DFT results

With HSE06, we obtain for a Ti-for-Hf substitution neighboring an Y-for-Hf substitution in Hf1 O2 (Pca2_1, #29) (charge 0, spin 1/2, about C1 symmetry, nucleus: Hf with 7 O at 2.08 to 2.20 Å, 2.13 Å from the atom with the most spin) (remark: a lower, rearranged state exists; the electron may be partly the host's own) a spin-up minus spin-down electron count in the atom's Voronoi cell of -0.007 electrons, a l = 1 component of the spin population in the atom's PAW sphere of -0.001 electrons and an integrated d spin density inside the atomic PAW sphere of -0.007 electrons.